DFT results

## BBrC20F14 (No. 2)
derived from the Bethe-Salpeter equation (on r²SCAN's bands) and from G0W0 with the Bethe-Salpeter equation (from r²SCAN) results
ES − 2E_T: -0.92 eV
lowest triplet exciton energy: 1.68 eV